Calculated properties

tetragonal zirconium orthosilicate (space group I41/amd), aluminum–phosphorus defect pair (Al_Si–P_Si), charge +1, spin 1/2, about Cs symmetry, nucleus: Al with 4 O at 1.71 to 1.81 Å, part of the defect, 1.81 Å from the atom with the most spin by PBEsol on HSE06 geometries -> net spin within the atom's Voronoi cell -0.005 electrons